Calculated properties

Compound; Symmetry; Case; Theory; Remark; E_surf [J m⁻²]
WIr; P4/mmm; (110) surface, 9.7 Å film; DFT (r2SCAN); -; 3.7
CuGeNO; Pmc21; (110) surface, 8.4 Å film; PBEsol+D3(BJ); doubtful: it includes the strain energy of another functional's geometry; 1.6
cubic Hf2CuGa (110); Fm-3m; film 9.2 angstroms in thickness; SevenNet-l3i5 (machine-learned potential); -; 1.2
trigonal ordered NaTaSe0.5S1.5 (11-20); P3m1; film 8.5 angstroms in thickness; HISS; doubtful: it includes the strain energy of another functional's geometry; 1.2
orthorhombic AgSnCrSe3 (010); Cmcm; film 7.2 angstroms in thickness; DFT (PBEsol); -; 0.3
tetragonal BaNiZnAs2 (100); I-4m2; film 8.2 angstroms in thickness; vdW-DF; doubtful: it includes the strain energy of another functional's geometry; 0.7
orthorhombic ordered In0.4Al0.6Sb (100); Imm2; film 8.9 angstroms in thickness; sX-LDA; doubtful: it includes the strain energy of another functional's geometry; 0.6
hexagonal CoNi (11-20); P-6m2; film 3.7 angstroms in thickness; EAM (force field); -; 2.2
CoVS3; P21/m; (100) surface, 11.6 Å film; DFT (r2SCAN); -; 0.9
tetragonal CrRh8 (110); I4/mmm; film 11.3 angstroms in thickness; hybrid DFT (HSE06); doubtful: it includes the strain energy of another functional's geometry; 2.5
TaFe2Pt; I-4m2; (100) surface, 3.7 Å film; EAM (force field); -; 2.6
tetragonal Fe5PtPd3Ni (110); P4mm; film 5.6 angstroms in thickness; DFT (PBEsol); -; 2.3
trigonal Sc3As2S (10-10); P-3m1; film 13.1 angstroms in thickness; r²SCAN+D3(BJ); -; 2.2
hexagonal Sc3IrRh2Sn3 (10-10); P-62m; film 19.2 angstroms in thickness; DFT (r2SCAN); -; 1.5
rhombohedral SrAg2Zn (11-20); R3m; film 6.8 angstroms in thickness; hybrid DFT (HSE06); doubtful: it includes the strain energy of another functional's geometry; 0.7
orthorhombic YIrZn (100); Cmcm; film 6.2 angstroms in thickness; DFT (r2SCAN); -; 1.5
monoclinic Zr3Nb2N5 (100); C2/m; film 9.2 angstroms in thickness; PET-OMat-S (machine-learned potential); -; 2.1
tetragonal AuTlS2 (100); P4/mbm; film 7.4 angstroms in thickness; vdW-DF3-opt2; -; 0.3
Al2WO6; P-31m; (11-20) surface, 4.8 Å film; DFT (LDA); doubtful: it includes the strain energy of another functional's geometry; 1.7
cubic NbFe2In (110); Fm-3m; film 6.4 angstroms in thickness; DFT (PBEsol); -; 2.2
orthorhombic BaCu2Al (010); Pmmn; film 3.5 angstroms in thickness; hybrid DFT (HSE06); doubtful: it includes the strain energy of another functional's geometry; 0.9
monoclinic Pd8AgTe2 (110); C2/m; film 7.8 angstroms in thickness; r²SCAN-L; doubtful: it includes the strain energy of another functional's geometry; 1.1
trigonal LaAu2ZnAl2 (11-20); P-3m1; film 6.6 angstroms in thickness; r²SCAN+SOC; doubtful: it includes the strain energy of another functional's geometry; 1.1
tetragonal ThPt2B2C (100); I4/mmm; film 7.6 angstroms in thickness; SOGGA; doubtful: it includes the strain energy of another functional's geometry; 2.5
orthorhombic InTiF5 (010); Imm2; film 4.5 angstroms in thickness; PET-MAD-S 1.6 (machine-learned potential); -; 0.2
trigonal MgYAlGe2 (11-20); P3m1; film 6.4 angstroms in thickness; PET-OMat-S (machine-learned potential); -; 0.9
tetragonal Zr2Sn (101); I4/mcm; film 4.4 angstroms in thickness; DFT (PBEsol); -; 1.6
rhombohedral ordered BaSe0.5Te0.5 (11-20); R-3m; film 19.0 angstroms in thickness; HSEsol; doubtful: it includes the strain energy of another functional's geometry; 0.6
orthorhombic Ca4AuSnN2 (010); Amm2; film 8.7 angstroms in thickness; r²SCAN+SOC; doubtful: it includes the strain energy of another functional's geometry; 1.1
tetragonal Ba9Ga4 (110); I4/m; film 9.4 angstroms in thickness; hybrid DFT (HSE06); doubtful: it includes the strain energy of another functional's geometry; 0.5
monoclinic Ca2Hf3O8 (100); C2/m; film 15.7 angstroms in thickness; DFT (LDA); doubtful: it includes the strain energy of another functional's geometry; 0.8
tetragonal TlS; I4/mcm; (100) surface, 3.8 Å film; SevenNet-l3i5 (machine-learned potential); -; 0.1